OFR2 predicts that ordered ZrIn0.5Al0.5 (space group No. 65) has a formation energy per atom of -0.42 eV/atom.
HISS predicts that AlScAg2O4 (space group No. 13) ((2+2) SL) has a m_h* (harmonic average over directions) of 1.413 m₀.